Computed values

silicon–palladium neutral-atom pair in isolation, lowest electronic state found, head-on collision, by centre-of-mass energy
functional: scalar-relativistic r2SCAN
remark: not checked against measurements
classical turning point at 1 eV: 1.618 Å
classical turning point at 3 eV: 1.554 Å
classical turning point at 10 eV: 1.417 Å
classical turning point at 30 eV: 1.229 Å
classical turning point at 100 eV: 0.995 Å
classical turning point at 300 eV: 0.770 Å

zinc–mercury neutral-atom pair in isolation, lowest electronic state found, head-on collision, by centre-of-mass energy
functional: scalar-relativistic LDA
remark: not checked against measurements
classical turning point at 1000 eV: 0.670 Å
classical turning point at 3000 eV: 0.4946 Å

helium–gold neutral-atom pair in isolation, lowest electronic state found, head-on collision, by centre-of-mass energy
functional: scalar-relativistic PBE0
remark: not checked against measurements
classical turning point at 1000 eV: 0.3054 Å
classical turning point at 3000 eV: 0.1864 Å

an isolated pair of neutral Sn and Pb atoms, lowest electronic state found, head-on collision, by centre-of-mass energy
functional: scalar-relativistic r2SCAN
remark: not checked against measurements
classical turning point at 300 eV: 1.038 Å
classical turning point at 1000 eV: 0.777 Å
classical turning point at 3000 eV: 0.571 Å

boron–iodine neutral-atom pair in isolation, lowest electronic state found, head-on collision, by centre-of-mass energy
functional: scalar-relativistic ωB97M-V
remark: not checked against measurements
classical turning point at 1 eV: 1.576 Å
classical turning point at 3 eV: 1.510 Å
classical turning point at 10 eV: 1.363 Å
classical turning point at 30 eV: 1.158 Å
classical turning point at 100 eV: 0.874 Å
classical turning point at 300 eV: 0.631 Å

xenon–iridium neutral-atom pair in isolation, lowest electronic state found, head-on collision, by centre-of-mass energy
functional: scalar-relativistic PBE0
remark: not checked against measurements
classical turning point at 300 eV: 1.025 Å
classical turning point at 1000 eV: 0.768 Å
classical turning point at 3000 eV: 0.565 Å

titanium–hafnium neutral-atom pair in isolation, lowest electronic state found, head-on collision, by centre-of-mass energy
functional: scalar-relativistic MP2
remark: not checked against measurements; lacks spin-orbit coupling, which matters here; less sure, as one determinant describes the pair poorly; far from CCSD(T), as second order isn't enough
classical turning point at 1 eV: 1.642 Å

yttrium–tantalum neutral-atom pair in isolation, lowest electronic state found, head-on collision, by centre-of-mass energy
functional: scalar-relativistic PBE0
remark: not checked against measurements
classical turning point at 300 eV: 0.936 Å
classical turning point at 1000 eV: 0.695 Å
classical turning point at 3000 eV: 0.514 Å

an isolated pair of neutral Ca and Mn atoms, lowest electronic state found, head-on collision, by centre-of-mass energy
functional: scalar-relativistic LDA
remark: not checked against measurements
classical turning point at 1 eV: 1.691 Å
classical turning point at 3 eV: 1.552 Å
classical turning point at 10 eV: 1.354 Å
classical turning point at 30 eV: 1.147 Å
classical turning point at 100 eV: 0.898 Å
classical turning point at 300 eV: 0.691 Å

calcium–rhenium neutral-atom pair in isolation, lowest electronic state found, head-on collision, by centre-of-mass energy
functional: scalar-relativistic PBE0
remark: not checked against measurements
classical turning point at 300 eV: 0.843 Å
classical turning point at 1000 eV: 0.615 Å
classical turning point at 3000 eV: 0.4372 Å

boron–selenium neutral-atom pair in isolation, lowest electronic state found, head-on collision, by centre-of-mass energy
functional: scalar-relativistic PBE0
remark: not checked against measurements
classical turning point at 1000 eV: 0.3524 Å
classical turning point at 3000 eV: 0.2111 Å

silver–cadmium neutral-atom pair in isolation, lowest electronic state found, head-on collision, by centre-of-mass energy
functional: scalar-relativistic CCSD(T)
remark: not checked against measurements
classical turning point at 1 eV: 2.158 Å
classical turning point at 3 eV: 1.988 Å
classical turning point at 10 eV: 1.749 Å
classical turning point at 30 eV: 1.507 Å
classical turning point at 300 eV: 0.963 Å

hydrogen–oxygen neutral-atom pair in isolation, lowest electronic state found, head-on collision, by centre-of-mass energy
functional: scalar-relativistic CCSD(T)
remark: not checked against measurements
classical turning point at 1 eV: 0.657 Å
classical turning point at 3 eV: 0.624 Å
classical turning point at 10 eV: 0.546 Å
classical turning point at 30 eV: 0.4374 Å
classical turning point at 100 eV: 0.2956 Å
classical turning point at 300 eV: 0.1721 Å

chlorine–rubidium neutral-atom pair in isolation, lowest electronic state found, head-on collision, by centre-of-mass energy
functional: scalar-relativistic r2SCAN
remark: not checked against measurements
classical turning point at 1 eV: 1.942 Å
classical turning point at 3 eV: 1.857 Å
classical turning point at 10 eV: 1.663 Å
classical turning point at 30 eV: 1.381 Å
classical turning point at 100 eV: 1.063 Å
classical turning point at 300 eV: 0.788 Å

sulfur–niobium neutral-atom pair in isolation, lowest electronic state found, head-on collision, by centre-of-mass energy
functional: scalar-relativistic LDA
remark: not checked against measurements
classical turning point at 1000 eV: 0.533 Å
classical turning point at 3000 eV: 0.363 Å

strontium–zirconium neutral-atom pair in isolation, lowest electronic state found, head-on collision, by centre-of-mass energy
functional: scalar-relativistic Hartree-Fock
remark: not checked against measurements
classical turning point at 1000 eV: 0.645 Å
classical turning point at 3000 eV: 0.4625 Å

an isolated pair of neutral Fe and Xe atoms, lowest electronic state found, head-on collision, by centre-of-mass energy
functional: scalar-relativistic r2SCAN
remark: not checked against measurements
classical turning point at 1000 eV: 0.623 Å
classical turning point at 3000 eV: 0.4474 Å

iron–tungsten neutral-atom pair in isolation, lowest electronic state found, head-on collision, by centre-of-mass energy
functional: scalar-relativistic Hartree-Fock
remark: not checked against measurements; lacks spin-orbit coupling, which matters here
classical turning point at 10 eV: 1.644 Å
classical turning point at 30 eV: 1.325 Å
classical turning point at 100 eV: 1.057 Å

an isolated pair of neutral Ir atoms, lowest electronic state found, head-on collision, by centre-of-mass energy
functional: scalar-relativistic ωB97M-V
remark: not checked against measurements
classical turning point at 1000 eV: 0.775 Å
classical turning point at 3000 eV: 0.587 Å

rubidium–technetium neutral-atom pair in isolation, lowest electronic state found, head-on collision, by centre-of-mass energy
functional: scalar-relativistic LDA
remark: not checked against measurements
classical turning point at 1000 eV: 0.648 Å
classical turning point at 3000 eV: 0.4643 Å

scandium–thallium neutral-atom pair in isolation, lowest electronic state found, head-on collision, by centre-of-mass energy
functional: scalar-relativistic CCSD(T)
remark: not checked against measurements; lacks spin-orbit coupling, which matters here
classical turning point at 1 eV: 2.251 Å
classical turning point at 10 eV: 1.775 Å
classical turning point at 30 eV: 1.477 Å
classical turning point at 100 eV: 1.153 Å

niobium–iridium neutral-atom pair in isolation, lowest electronic state found, head-on collision, by centre-of-mass energy
functional: scalar-relativistic Hartree-Fock
remark: not checked against measurements; lacks spin-orbit coupling, which matters here
classical turning point at 3 eV: 1.835 Å
classical turning point at 10 eV: 1.614 Å
classical turning point at 30 eV: 1.410 Å
classical turning point at 100 eV: 1.172 Å

argon–nickel neutral-atom pair in isolation, lowest electronic state found, head-on collision, by centre-of-mass energy
functional: scalar-relativistic LDA
remark: not checked against measurements
classical turning point at 1000 eV: 0.4933 Å
classical turning point at 3000 eV: 0.3294 Å

arsenic–barium neutral-atom pair in isolation, lowest electronic state found, head-on collision, by centre-of-mass energy
functional: scalar-relativistic Hartree-Fock
remark: not checked against measurements
classical turning point at 1 eV: 2.379 Å
classical turning point at 3 eV: 2.149 Å
classical turning point at 10 eV: 1.844 Å
classical turning point at 30 eV: 1.542 Å
classical turning point at 100 eV: 1.215 Å
classical turning point at 300 eV: 0.931 Å

an isolated pair of neutral Zr and Au atoms, lowest electronic state found, head-on collision, by centre-of-mass energy
functional: scalar-relativistic PBE0
remark: not checked against measurements
classical turning point at 1 eV: 1.955 Å
classical turning point at 3 eV: 1.866 Å
classical turning point at 10 eV: 1.685 Å
classical turning point at 30 eV: 1.463 Å
classical turning point at 100 eV: 1.198 Å
classical turning point at 300 eV: 0.964 Å

an isolated pair of neutral Sc and Sn atoms, lowest electronic state found, head-on collision, by centre-of-mass energy
functional: scalar-relativistic LDA
remark: not checked against measurements
classical turning point at 1 eV: 1.940 Å
classical turning point at 3 eV: 1.841 Å
classical turning point at 10 eV: 1.644 Å
classical turning point at 30 eV: 1.407 Å
classical turning point at 100 eV: 1.113 Å
classical turning point at 300 eV: 0.842 Å

copper–tin neutral-atom pair in isolation, lowest electronic state found, head-on collision, by centre-of-mass energy
functional: scalar-relativistic MP2
remark: not checked against measurements
classical turning point at 1 eV: 1.851 Å
classical turning point at 3 eV: 1.753 Å
classical turning point at 10 eV: 1.571 Å
classical turning point at 30 eV: 1.351 Å
classical turning point at 100 eV: 1.100 Å
classical turning point at 300 eV: 0.869 Å

sodium–vanadium neutral-atom pair in isolation, lowest electronic state found, head-on collision, by centre-of-mass energy
functional: scalar-relativistic ωB97M-V
remark: not checked against measurements
classical turning point at 1 eV: 1.961 Å
classical turning point at 3 eV: 1.720 Å
classical turning point at 10 eV: 1.403 Å
classical turning point at 30 eV: 1.149 Å
classical turning point at 100 eV: 0.861 Å
classical turning point at 300 eV: 0.606 Å

neon–cadmium neutral-atom pair in isolation, lowest electronic state found, head-on collision, by centre-of-mass energy
functional: scalar-relativistic r2SCAN
remark: not checked against measurements
classical turning point at 1000 eV: 0.4924 Å
classical turning point at 3000 eV: 0.3231 Å

chlorine–hafnium neutral-atom pair in isolation, lowest electronic state found, head-on collision, by centre-of-mass energy
functional: scalar-relativistic r2SCAN
remark: not checked against measurements
classical turning point at 300 eV: 0.818 Å
classical turning point at 1000 eV: 0.583 Å
classical turning point at 3000 eV: 0.4138 Å

an isolated pair of neutral Zn and Ta atoms, lowest electronic state found, head-on collision, by centre-of-mass energy
functional: scalar-relativistic PBE0
remark: not checked against measurements
classical turning point at 300 eV: 0.869 Å
classical turning point at 1000 eV: 0.653 Å
classical turning point at 3000 eV: 0.4783 Å

helium–lithium neutral-atom pair in isolation, lowest electronic state found, head-on collision, by centre-of-mass energy
functional: scalar-relativistic PBE0
remark: not checked against measurements
classical turning point at 1000 eV: 0.0641 Å